Compound	Space group	Case	Functional	Remark	Result
4H-carborundum	-	Fe substituting for Si, 4H, Si h-site, charge state 0, defect density 1e20 cm-3, isotropic average	r2SCAN + T-matrix and Boltzmann transport	this method missed its lab check	lattice thermal conductivity at 300 K (free paths limited by boundaries to 20 nm) 25.8 W/(m K); lattice thermal conductivity at 300 K (free paths limited by boundaries to 100 nm) 57.5 W/(m K); lattice thermal conductivity at 300 K (free paths limited by boundaries to 1000 nm) 118 W/(m K)
cubic indium monophosphide	F-43m	Be substituting for In, charge state -1, free-carrier scattering neglected, defect concentration 1 × 10²⁰ cm⁻³	r2SCAN + T-matrix and Boltzmann transport	this method missed its lab check on dopants that give free carriers; the defect's scattering is probably a little low	lattice thermal conductivity at 300 K (free paths limited by boundaries to 20 nm) 3.72 W/(m K); lattice thermal conductivity at 300 K (free paths limited by boundaries to 100 nm) 8.34 W/(m K); lattice thermal conductivity at 300 K (free paths limited by boundaries to 1000 nm) 17.9 W/(m K)
rhombohedral IGZO (ZnInGaO4)	R3m	vanadium substituting for In, ordered approximant, 1e20 defects/cc, each with charge +2, excl. free-carrier scattering, directional avg.	PBEsol (partly with r2SCAN force constants) + T-matrix and Boltzmann transport	the same calculation in r2SCAN missed its lab check on dopants that give free carriers; the change in the bonds probably reaches beyond the atoms calculated; the real, disordered material conducts heat much less well	lattice thermal conductivity at 300 K (with only the defect's mass change) 22.2 W/(m K)
diamond-cubic germanium	-	substitutional O, defect charge -2, off-center O resembling an interstitial next to a vacancy, scattering by free carriers excluded, 1e20 defects per cm³	PBEsol (partly with r2SCAN force constants) + T-matrix and Boltzmann transport	the same calculation in r2SCAN missed its lab check on dopants that give free carriers; rough, as its electronic state depends on the k-points; the host's gap nearly or wholly closes in this functional; rough, as it relaxed to another structure than r2SCAN's; that move may be an artifact of one k-point; rough, as its distortion may be an artifact of one k-point	lattice thermal conductivity at 300 K (with only the defect's mass change) 44.5 W/(m K); lattice thermal conductivity at 300 K (with only the defect's force-constant change) 16.5 W/(m K)
cubic diamond (carbon)	-	substitutional Zr, uncharged	PBEsol (partly with r2SCAN force constants) + T-matrix and Boltzmann transport	the same calculation in r2SCAN missed its lab check; rough, as it's largely extrapolated to long waves; from a small supercell, whose images affect the defect strongly	lattice thermal conductivity at 300 K (1e21 defects/cm³) 118 W/(m K)
cubic gallium monoarsenide	-	Li interstitial, charge state +1, free-carrier scattering neglected, defect concentration 1 × 10²⁰ cm⁻³	r2SCAN + T-matrix and Boltzmann transport	this method missed its lab check on dopants that give free carriers; the defect's scattering is probably a little low	lattice thermal conductivity at 300 K (with only the defect's force-constant change, as if it had no mass) 35.8 W/(m K)
wurtzite aluminium nitride	P6_3mc	Sn substituting for Al, q = -1, w/o free-carrier scattering, directional avg.	PBEsol (partly with r2SCAN force constants) + T-matrix and Boltzmann transport	the same calculation in r2SCAN missed its lab check on dopants that give free carriers; the defect's scattering is probably a little low	lattice thermal conductivity at 300 K (1e17 defects/cm³) 309 W/(m K); lattice thermal conductivity at 300 K (1e18 defects/cm³) 290 W/(m K); lattice thermal conductivity at 300 K (1e19 defects/cm³) 216 W/(m K); lattice thermal conductivity at 300 K (1e20 defects/cm³) 86.9 W/(m K)
cubic boron nitride (BN)	F-43m	P substituting for B, charge state +1, 1 unpaired electron, free-carrier scattering neglected, defect concentration 1 × 10²⁰ cm⁻³	PBEsol (partly with r2SCAN force constants) + T-matrix and Boltzmann transport	the same calculation in r2SCAN missed its lab check on dopants that give free carriers; the defect's scattering is probably a little low; leaves out scattering by the defect's spin or reorientation	lattice thermal conductivity at 300 K (with only the defect's force-constant change) 611 W/(m K)
alpha-aluminum(III) oxide	R-3c	Cu substituting for Al, 1E20 defects/cm3 of charge -2, Cu relaxes away from the ideal site, no phonon scattering by carriers, direction-averaged	r2SCAN + T-matrix and Boltzmann transport	this method missed its lab check on dopants that give free carriers; the defect's scattering is probably a little low; may not be converged in the phonon mesh	lattice thermal conductivity at 300 K (free paths limited by boundaries to 20 nm) 10.7 W/(m K); lattice thermal conductivity at 300 K (free paths limited by boundaries to 100 nm) 16.6 W/(m K); lattice thermal conductivity at 300 K (free paths limited by boundaries to 1000 nm) 23.5 W/(m K)